Calculated properties

Within HSE06 on r2SCAN geometries, an In atom (neighbours O at 2.04, 2.05, 2.06, 2.15 and 2.62 Å; nearest metal In at 3.15 Å; 2.63 Å from the defect) at interstitial H (charge +1; as a hydroxyl; nearest metals Zn at 2.3 Å, Ga at 2.5 Å, In at 2.6 Å, Zn at 2.8 Å and In at 2.9 Å) in low-density a-InGaZnO₄ (ρ = 5.53 g/cm³) (remark: such values missed their lab check, which had only other elements; a learned potential made the glass; the sign means little, as η is near 1) is found to have a C_Q(¹¹⁵In) of 280 MHz and an electric field gradient asymmetry parameter of 0.90.